Simulation summary

Compound  Space group  Method  Remark  ω$_{max}$(Γ) [cm⁻¹]
MgNiAs  F-43m  PBEsol  without LO-TO splitting  291
intermetallic CdIn$_{2}$  Fm-3m  LDA  without LO-TO splitting  126